* (OH + H)/Si(100)-(2×1) at one pair per dimer with all OH along the same edge of the row, reaction O-H* + InMe3 → O-InMe2* + CH4 (first ligand exchange), calculated in a cell of 1.18 square nanometers: rev-vdW-DF2//r²SCAN+rVV10 (remark: not checked against measurements) energy change on reactant adsorption (adsorbed minus separated) -0.80 eV, ΔE_rxn (separated reactants → separated products) -1.71 eV, ΔE (separated reactants → adsorbed products, before desorption) -1.86 eV, gaseous product desorption energy 0.16 eV
* α-cristobalite SiO₂(101) with single silanols (one OH per surface Si) at 4.9 per nm², reaction O-WF5* + AlEt3 → O-WEtF4* + AlEt2F (ligand swap with a co-reactant; following O-H* + WF6 → O-WF5* + HF; the grafted W is bonded to one O of the surface), cell cross-section 1.63 nm² parallel to the surface: HSE06-D3(BJ)//r²SCAN+rVV10 with a ωB97M-V cluster correction (remark: not checked against measurements) energy of adsorption before reaction, with negative values for bound states -1.33 eV, ΔE_rxn from the separated reactants to the separated products -0.58 eV, reaction energy ΔE, separated reactants → adsorbed products (before desorption) -2.23 eV, product desorption energy 1.65 eV